DFT results

We ran r2SCAN+rVV10 on the band of the Si-O stretch of O bonded to Hf and Si (mixed with the Hf-O stretch of O bonded to Hf and Si; one mode per cell) at the reacting site after the step O-H* + HfCl4 → O-HfCl3* + HCl on α-cristobalite SiO2(101) with 2.4 OSiMe3 and 2.4 OH per nm² (1.6 nm² cell) (remark: not checked against measurements; one of several forms of this termination; the product may have lower forms) and found that its integrated IR absorption intensity per cell, polarised along the surface normal is 250 km/mol.